Calculations on monoclinic Y2O3(010) surface (C2/m, monoclinic) with r²SCAN+rVV10 yield a VBM depth below vacuum (semi-local functional) of 5.01 eV and an electron affinity (semilocal DFT) of 0.44 eV. In experiments on Y2O3 (Ia-3), the electron affinity is 1.84 eV.

Calculations on the (103) surface of Ag2CdSiS4 (I-42m) with r²SCAN+rVV10 yield a VBM depth below vacuum (semi-local functional) of 5.82 eV and an electron affinity (semilocal DFT) of 4.41 eV.

With r²SCAN+rVV10, we obtain for the (101) facet of Mg4VO5 (magnesium vanadium oxide) (C2/m, monoclinic) (against: CdTe) a VBM depth below vacuum (semi-local functional) of 1.97 eV and an electron affinity (semilocal DFT) of -0.26 eV.

With r²SCAN+U+rVV10, we obtain for the (01-12) surface of MgMnO3 (R-3) a VBM depth below vacuum (semi-local functional) of 6.58 eV and an electron affinity (semilocal DFT) of 3.95 eV.